Computed values

Crystal	System	Theory	Remark	Result
decomposition of adsorbed CH3NH2 to adsorbed CH3 and adsorbed NH2 on the Pt(111) surface	-	RPBE//rev-vdW-DF2	-	intrinsic activation energy of the surface step, from the adsorbed reactant 2.44 eV; transition-state level on the energy profile, with the gas-phase reactant as zero 1.78 eV
the reaction RuH(PF3)* → RuH* + PF3* on Al/Ru-terminated RuAl(110)	-	optB88-vdW//rev-vdW-DF2	the same calculation in rev-vdW-DF2 missed its lab check; a ligand is bound by another atom than usual; the saddle has no imaginary mode on a rigid slab	intrinsic activation energy of the surface step, from the adsorbed reactant 0.12 eV
Al(C2H5)Br2* → AlBr2* + C2H5* on D0₂₃ ZrAl3(110) (Al-terminated)	-	r2SCAN+rVV10//rev-vdW-DF2	the same calculation in rev-vdW-DF2 missed its lab check; the saddle is mainly another motion than the bond's breaking	intrinsic activation energy of the surface step, from the adsorbed reactant 0.30 eV; transition-state level on the energy profile, with the gas-phase reactant as zero -1.90 eV
reaction SiCl* → Cl* + Si* on Si-terminated tetragonal WSi2(112) precovered with 12.1 O per nm²	supercell area of 1.24 nm²	r2SCAN+rVV10//rev-vdW-DF2	the same calculation in rev-vdW-DF2 missed its lab check on clean surfaces' barriers; the surface itself rearranges; the layer rearranges into a higher form than its reference, and a lower one may exist; an adsorbed state may be short-lived; the barrier may be far too high, as the path may not begin at the reactant's lowest pose; the saddle has no imaginary mode on a rigid slab; may include a further rebuilding of the surface	intrinsic activation energy of the surface step, from the adsorbed reactant 0.75 eV
the reaction Al(C2H5)I* → AlI* + C2H5* on Al/Cu-terminated η2-CuAl(001) (axes b < c < a)	-	r2SCAN+rVV10//rev-vdW-DF2	the same calculation in rev-vdW-DF2 missed its lab check	intrinsic activation energy of the surface step, from the adsorbed reactant 0.70 eV
the reaction IrCl(CO)3* → Ir(CO)3* + Cl* on Ir(111) precovered with 5.8 NH per nm²	1.03 nm² cell	optB88-vdW//rev-vdW-DF2	the same calculation in rev-vdW-DF2 missed its lab check on clean surfaces' barriers; a bond is so stretched that an adsorbate may be little more than its pieces; the layer rearranges into a higher form than its reference, and a lower one may exist; the saddle has no imaginary mode on a rigid slab	intrinsic activation energy of the surface step, from the adsorbed reactant 0.39 eV
the reaction NiCp(NO)* → Ni(NO)* + (Cp)* on Si-terminated NiSi2(111) precovered with 7.8 Cl per nm²	1.15 nm² cell	rev-vdW-DF2	this method missed its lab check on clean surfaces' barriers; an adsorbed state may be short-lived; the surface itself rearranges; the layer rearranges into a higher form than its reference, and a lower one may exist; only an estimate, as no saddle converged	intrinsic activation energy of the surface step, from the adsorbed reactant 1.06 eV
Si3H8* dissociation to SiH3SiH2SiH2* + H* on the Si-terminated (011) surface of MnP-type RhSi, axes ordered b < a < c, with a precoverage of 12.6 Si per nm²	supercell area of 1.58 nm²	r2SCAN+rVV10//rev-vdW-DF2	the same calculation in rev-vdW-DF2 missed its lab check on clean surfaces' barriers; the search may have missed a lower arrangement of the layer	intrinsic activation energy of the surface step, from the adsorbed reactant 0.26 eV; activation energy of the reverse reaction from the separately adsorbed products 1.23 eV; transition-state level on the energy profile, with the gas-phase reactant as zero -0.30 eV